Compound; Case; Functional; Remark; Difference of the Zr 3d binding energy from that of gaseous ZrF4 (the solid's counted from the Fermi level, and the gas's from the vacuum level) [eV]
MIM structure with a monoclinic ZrO₂(010) dielectric and TiN(001) electrodes; "Zr atom (bonded to 5 O at 1.94 to 2.24 Å; 3.1 Å into the monoclinic ZrO2(010) from the electrode's outer plane) in a stack"; r2SCAN ΔSCF; "atoms' shifts narrowly missed their lab check; one small model of the interface; the stack has a lower, rebuilt form; the stack's own moments are left out; a final state screened by an electron from the metal, up to 1 eV under the poorly screened one; the oxide's binding energies are probably too high"; -9.08